{"formula": "gaseous Y(OAc)3", "case": "name: tris(acetato)yttrium", "xc": "ωB97X-D3(BJ)", "center–ligand internuclear distance R(Y–O) [Å]": 2.291, "narrowest O–Y–O angle [degrees]": 57, "largest O–Y–O bond angle [degrees]": 145}